Computed values

Within DFT-PBEsol, TaPd6Bi (P4/mmm) is found to have an elastic tensor component C33 of 228.3 GPa, an elastic tensor component C44 of 40.17 GPa, a νH of 0.366, a longitudinal sound velocity vl (polycrystalline) of 4.288 km s⁻¹, a S-wave velocity of the polycrystalline material of 1.971 km s⁻¹ and a θD from elastic constants of 262.6 K.
monoclinic Cu2HgZrS2Te2 (C2) (ε_[001] = -0.75%, uniaxial) was studied in hybrid DFT (HSE06), where its longest S–neighbour distance in the first coordination sphere equals 2.645 Å and its mean transverse strain ε_trans equals 0.311 %.